bare monoclinic HfO2(001), O atom (in C4H10AlO; bonded to C and Al, and to Hf of the surface) of reacted AlMe2(OiPr) (split into C4H10AlO (on Hf and O) and CH3 (on Hf)), coverage 0.95 per nm²
functional: HSE06 ΔSCF on r2SCAN+rVV10 geometries
remark: not checked against measurements; the surface is metastable, as it has a lower form; other products may be lower
core-level O 1s binding-energy shift (relative to O bonded to C and Al in gaseous AlMe2(OiPr)): 0.67 eV

single In adatom at a close-packed step of W(110)
functional: transition-state theory on RPBE with r2SCAN+rVV10's prefactor
remark: the same calculation in r2SCAN+rVV10 missed its lab check on barriers; only a scale, as the barrier is under 3 kT
rate per path of hopping on the terrace (400 °C): 1.4e+11 s⁻¹

α-Al2O3, complex formed by a substitutional La impurity at the Al site and a substitutional Ga impurity at the Al site, charge +1, spin 1/2, about C1 symmetry, nucleus: Al with 6 O at 1.79 to 2.04 Å, 2.0 Å from the atom with the most spin
functional: DD-PBE0 on HSE06 geometries
quadrupole coupling eQVzz/h of ²⁷Al: 5.52 MHz
net spin on the atom (in its Voronoi cell): -0.008 electrons

AlSb in #216, substitutional I impurity at the Sb site
functional: r2SCAN+rVV10
Bader charge of the I atom (defect charge +2): -0.79 e
Bader charge of the I atom (defect charge 0): -0.80 e